α-cristobalite SiO₂(101) with a single-silanol density of 4.9 nm⁻², band of the Hf-H stretch of HfH bonded to five C, N and O (one mode per cell) at the reacting site after the step O-Hf(C5H5)(NMe2)2* → O-HfH(C5H5)(NMe2)* + MeN=CH2 (earlier: HfCp(NMe2)3 binds at O-H and loses NMe2 as HNMe2), cell area 1.6 nm²
functional: DFT-PBEsol
remark: the product may have lower forms
average length of the bonds undergoing the stretching vibration: 1.910 angstrom